Computed values

Crystal  Symmetry  System  Functional  Remark  Highest phonon wavenumber at q = 0 (without LO–TO splitting) [cm^-1]
BaZnGe  P63/mmc  +2.4% biaxial strain in the (0001) plane, other dimensions held  DFT-r2SCAN  without LO-TO splitting  169
BaSe₂S  P-42₁m, tetragonal  -  DFT-HSE06  without LO-TO splitting  392